First-principles data

Task: estimate the HSE06 result for Cs<sub>2</sub>NaMnH<sub>6</sub> in P-3m1, No. 164.
Answer: calculated gap between filled and empty levels 2.197 eV and largest spin moment on one atom 1.627 μB

Q: What does HSE06 give for the (1 0 1) facet of CaLaCo<sub>4</sub>Ge<sub>4</sub> in P4/mmm, No. 123 (t<sub>film</sub> = 11.1 Å) (remark: doubtful: it includes the strain energy of another functional's geometry)?
A: The surface energy is 1.6 J/m2.

Q: What does r2SCAN give for the (1 0 0) facet of CaMgPd in Pnma, No. 62 (t<sub>film</sub> = 14.5 Å)?
A: The work function is 3.7 eV.

Task: estimate the r2SCAN result for a gold dopant on a silver site in Sr<sub>7</sub>Ag<sub>3</sub> in P6<sub>3</sub>mc, No. 186 (1 out of 12).
Answer: lattice constant a 11.28 Å, lattice constant c 7.343 Å, mean distance from the doped site to its 6 nearest neighbours 3.235 Å and change in volume per atom -0.478 %